Computed values

Q: What does r²SCAN+rVV10//rev-vdW-DF2 give for the reaction Ni(dmap)2(g) + 2 SiH4(g) → NiSi2(s) + 2 CH3N(CH3)CH2C(CH3)O(g) + 5 H2(g) (dmap: 1-dimethylamino-2-propoxide) (remark: this method missed its lab check, putting depositions too far uphill)?
A: The electronic energy of reaction is -0.04 eV, the Gibbs free energy of reaction at 200 °C and 1 bar partial pressure of each gas is -3.32 eV, the Gibbs free energy of reaction at 300 °C and 1 bar partial pressure of each gas is -3.90 eV and the Gibbs free energy of reaction at 400 °C and 1 bar partial pressure of each gas is -4.50 eV.

Task: estimate the DD-PBE0 on HSE06 geometries result for the H interstitial neighboring an O interstitial (H_i–O_i) in monoclinic zirconium oxide (charge 0, spin 1/2, about C1 symmetry, nucleus: Zr with 8 O at 2.10 to 2.40 Å, 2.21 Å from the atom with the most spin) (remark: this charge is never the stable one; the sign means little, as η is near 1).
Answer: quadrupolar coupling constant of ⁹¹Zr -32.9 MHz

Q: What does r²SCAN+rVV10//rev-vdW-DF2 give for the reaction SiFI* → SiI* + F* on Si-terminated NbSi2(10-12) (remark: not checked against measurements; a pose with a barely broken bond is lower)?
A: The ΔrE for separately adsorbed species is -0.50 eV.

Q: What does LAK give for LaRe2Si2 [Imma] (r2SCAN structure, axes a < b < c)?
A: The Sharvin conductance per unit area through the (111) plane is 0.271 ×10¹⁵ S/m².

Task: estimate the B2GP-PLYP-D3(BJ)//ωB97X-D3(BJ) result for the gas-phase dissociative electron attachment e⁻ + TeHMe → TeH⁻ + CH3 (remark: not checked against measurements).
Answer: thermochemical threshold Eth(0 K) 0.20 eV

Task: estimate the HSE06 result for a Ta atom occupying an Al lattice site (Ta_Al) in CuAu-ordered Ga0.5Al0.5As [P-4m2] (atomically ordered alloy) (remark: a charge may not be stable).
Answer: highest stable charge state 2 e

Task: estimate the r2SCAN result for an O atom (bonded to 1 In and 2 Ga; 3.18 Å from the defect) at an O vacancy (charge +2; the missing O was bonded to 1 In, 1 Ga and 1 Zn; nearest metals Zn at 2.0 Å, In at 2.3 Å, Ga at 2.5 Å, Zn at 3.1 Å and In at 3.3 Å) in InGaZnO4 quenched into the amorphous state at 270 K ps⁻¹ (remark: not checked against measurements; a learned potential made the glass; without the cell's charged background, about 0.2 eV higher per unit of positive charge; with the core hole its sign may differ).
Answer: initial-state O 1s core-level shift (CLS) from the mean O binding energy in the defect-free film 0.83 eV and initial-state ΔBE(O 1s) vs. the same atom without the defect 0.42 eV

Task: estimate the r2SCAN result for the P6₃mc phase of GaN with 2.08% of its nitrogen atoms replaced by selenium (9.2×10²⁰ cm⁻³) (neutral dopants arranged periodically, cell fixed to the undoped r2SCAN cell) (remark: the same calculation in HSE06 missed its lab check).
Answer: spin-orbit correction to the optical effective mass m*_opt in a rigid-band model of the pristine host at equal electron density 0.0 %

Q: What does LAK on r²SCAN geometries give for a Ga atom (neighbours O at 1.83, 1.85, 1.85 and 1.87 Å; nearest metal In at 2.86 Å; 3.19 Å from the defect) at interstitial H (charge 0; as H on metal; nearest metals Zn at 1.7 Å, Zn at 1.8 Å, Ga at 3.1 Å, Ga at 3.2 Å and Zn at 3.7 Å) in amorphous In-Ga-Zn oxide (In:Ga:Zn = 1:1:4) (remark: a learned potential made the glass; the structure isn't a minimum in HSE06; this form is never the stable one in HSE06)?
A: The Ns↑ − Ns↓ in the atom's PAW sphere is -0.003 electrons, the atomic p spin population (PAW sphere) is -0.003 electrons and the d-orbital spin population in the atom's PAW sphere is 0.003 electrons.

Task: estimate the CCSD(T)//ωB97X-D3(BJ) result for the gas-phase dissociative ionization e⁻ + Co(SiH3)(CO)2 → Co(CO)2⁺ + SiH3 + 2 e⁻ (remark: not checked against measurements; a ground state's spin is unsure).
Answer: thermochemical threshold Eth(0 K) 8.85 eV

Task: estimate the a collision-limit estimate on ωB97M-V//PBE0-D3(BJ) result for the gas-phase reaction HfCl3(SMe) → HfCl3 + SMe (remark: not checked against measurements).
Answer: common logarithm of an upper bound on the high-pressure-limit rate constant in s⁻¹ at 200 °C -22.4, common logarithm of an upper bound on the high-pressure-limit rate constant in s⁻¹ at 300 °C -15.3 and common logarithm of an upper bound on the high-pressure-limit rate constant in s⁻¹ at 400 °C -10.4

Q: What does PBEsol give for Lu5NiPb3 [P6_3/mcm] (geometry optimized at the r²SCAN level)?
A: The average carrier speed at the Fermi level is 3.30 ×10⁵ m/s.

Task: estimate the rev-vdW-DF2 result for Mo(CH2CHCH2)Cp(CO)2 adsorbed on Mo(110) precovered with 1.7 (Cp) per nm² (supercell area of 1.75 nm²) (remark: an adsorbed state may be short-lived).
Answer: max. C-C bond length (adsorbate) 1.50 angstrom and maximum C-O bond length within the adsorbate 1.36 angstrom

Task: estimate the RPBE//rev-vdW-DF2 result for the reaction Ru(PhEt)(chd)* → Ru(cyclo[C(CHCH3)CHCHCHCHCH])(chd)* + H* on Ru(0001) precovered with 7.5 NH per nm² (1.59 nm² cell, PhEt: ethylbenzene, chd: 1,3-cyclohexadiene) (remark: it binds differently on the clean surface).
Answer: ETS(covered) − ETS(clean), both relative to the gas phase 1.68 eV

Q: What does r2SCAN give for an interstitial O2 molecule in amorphous In-Ga-Zn oxide (In:Ga:Zn = 2:1:2) (charge -1, as a superoxide ion, with O bonded to In at 2.36 Å, and O bonded to Zn at 2.07 Å, In at 2.41 Å) (remark: a learned potential made the glass)?
A: The bond distance R_O–O is 1.317 angstrom, the ω_max of the defect (harmonic, host fixed) is 1188 cm^-1 and the average Bader charge of those O atoms is -0.41 e.

Task: estimate the LAK ΔSCF on r²SCAN geometries result for a Zn atom (neighbours O at 1.89, 1.98, 2.00 and 2.03 Å; nearest metal Zn at 2.61 Å) in non-crystalline In-Zn oxide of metal composition In:Zn = 1:3 (undefected host, quenched structure no. 2) (remark: not checked against measurements; a learned potential made the glass).
Answer: XPS chemical shift ΔEb of the Zn 2p level relative to its mean in the defect-free film 0.05 eV